DFT results

crystal, symmetry, theory, cell volume per atom [Å³ per atom]
LaPt4Tl, No. 186, DFT (r2SCAN), 19.4
Na2Mg6(CO3)7, No. 147, hybrid DFT (HSE06), 9.6